GeSi3Sn2 (P3m1, #156), -2% equibiaxial strain in (0001) by r2SCAN => volume 24.2 Å³ per atom
epsilon-bismuth oxide (Pccn, #56), +2% [100] uniaxial strain by TM => onset of the high-absorption region (α ≥ 10/μm) 3.167 eV, reflectivity at 589 nm 19.98 %, 589 nm refractive index 2.617, imaginary part of the refractive index at 589 nm 0.000, 193 nm refractive index 2.027, imaginary part of the refractive index at 193 nm 1.733 [experiment: unstrained Bi2O3 (cubic): refractive index = 2.42 (at 589 nm)]
Br2CuH4O4Pb2 (P4mm, #99) by PBEsol => formation energy -1.05 eV atom⁻¹
Se8TaW3 (P-6m2, #187) by N12 (remark: doubtful: it includes the strain energy of another functional's geometry) => formation energy -0.65 eV atom⁻¹
Al4In2PSb5 (P3m1, #156), at the lattice parameters of In2Ga4PSb5 by HSE06 => calculated bandgap energy 0.28 eV
ordered Sr0.5Ba0.5HfO3 (P4/mmm, #123) by rev-vdW-DF2 (remark: doubtful) => reciprocal of the direction-averaged inverse hole effective mass 1.251 m_e
InSbS2 (P2/m) by r2SCAN (remark: doubtful: it includes the strain energy of another functional's geometry) => formation energy -0.46 eV atom⁻¹
MoNb2P5Ta2 (P-6m2, #187), P-6m2 configuration, 0% heteroatomic pairs by MS1 => N(E) within ~0.4 eV of E_F 0.289 states/eV per atom
GaGdPd (P-62m, #189) by MACE-MPA-0 (machine-learned potential) => bulk elastic modulus 84 GPa
cadmium telluride (R-3m, #166) by PET-OMat-S+D3(BJ) (machine-learned potential) => elastic constant C44 9.39 GPa, ν (Hill average) 0.205 [experiment: CdTe (F-43m): Poisson's ratio = 0.4]
B2 PdY by r2SCAN => formation energy -0.91 eV atom⁻¹ [experiment: PdY (phase not stated): formation enthalpy = -190 kJ/mol (298 K, high temperature calorimetry)]
BaH3In3Ra2Si3 (R3, #146) by PBEsol => elastic constant C13 23.82 GPa, elastic constant C33 52.03 GPa, elastic constant C44 36.56 GPa, ν (Hill average) 0.205, longitudinal sound speed in the polycrystalline material 3.826 km/s, aggregate shear-wave velocity V_S 2.329 km/s
Au4CaIn2Sn (R-3m, #166) by PBEsol => volume 20.8 Å³ per atom
Au2MnPt9 (P4/mmm, #123) by revTPSS => volume 15.2 Å³ per atom
Ag2CaLi2P2 (R-3m, #166) by PBEsol => volume 16.8 Å³ per atom
GeOs2PY (I4mm, #107) by r2SCAN => formation energy -0.71 eV atom⁻¹
Ni3Sb (I4/mmm, #139) by rVV10 (remark: doubtful: it includes the strain energy of another functional's geometry) => formation energy -0.02 eV atom⁻¹ [experiment: Ni3Sb (δ, Pmmn): formation enthalpy = -75.3 kJ/mol]
Cr5Fe3 (Cmmm, #65) by LDA (remark: doubtful) => frequency of the lowest Γ-point optical mode (negative values denote imaginary frequencies) 130.4 1/cm
GeSi5 (P-3m1, #164), +2% [0001] uniaxial strain by r2SCAN => frequency of the lowest Γ-point optical mode (negative values denote imaginary frequencies) 62.36 1/cm
MgSn3S2Se2 (R-3m) by HSE06 => N(E) within ~0.2 eV of E_F 0.021 states/eV per atom
S6Se2Ta3V (P3m1, #156) by r2SCAN (remark: doubtful: a missing or small moment may come from starting with too little spin, or none) => magnetic moment 0.08 Bohr magnetons per atom
technetium hexafluoride (P-31m, #162) by EV93 => calculated bandgap energy 0.00 eV
LaAlSe3 (Pm-3m) by PBEsol => bulk elastic modulus 74 GPa
CoGe2Hf (P4/nmm, #129) by PBEsol+DMFT => calculated bandgap energy 0.00 eV